DFT results

Calculations on As on N's site next to Li on Ga's site in wurtzite GaN (P63mc) (charge +1, spin 1/2, about C1 symmetry, nucleus: Li with 3 N at 1.89 to 2.06 Å, 1 As at 2.32 Å and 3 Ga at 2.41 to 2.58 Å, part of the defect, 2.32 Å from the atom with the most spin) with DD-PBE0 on HSE06 geometries (remark: a lower, rearranged state exists) yield a ⁷Li isotropic hyperfine coupling constant of 6.01 MHz, an anisotropic ⁷Li hyperfine constant b (A∥ = a + 2b) of -0.81 MHz and a Voronoi atomic spin population ρ of 0.007 electrons.